compound  system  theory  remark  ¹⁷O quadrupole coupling constant (C_Q) [MHz]  asymmetry parameter of the nuclear quadrupole interaction
low-density amorphous structure of InGaZnO4 at 4.75 grams per cubic centimetre  O atom (bonded to 2 In and 1 Ga; 3.57 Å from the defect) at interstitial H (charge +1; as a hydroxyl; nearest metals In at 2.5 Å, In at 2.6 Å, In at 2.7 Å, Zn at 2.9 Å and Ga at 3.2 Å)  r2SCAN  such values missed their lab check; a learned potential made the glass  4.97  0.47